DFT results

formula, case, theory, remark, bond length Al-C [Å], shortest bond length Al-O (to the surface) [Å], longest bond length Al-O (to the surface) [Å], height above the adsorbate-free surface's top heavy atom [Å]
"hydroxylated monoclinic ZrO2(001), with 7.5 bridging OH per nm²", "Al atom (in C4H10Al; bonded to 2 C, and to 2 O of the surface) of the adsorbed product of the step O-H* + AlEt3 → O-AlEt2* + C2H6, coverage 0.93 per nm²", r2SCAN+rVV10, the product may have lower forms, 1.98, 1.80, 1.86, 1.1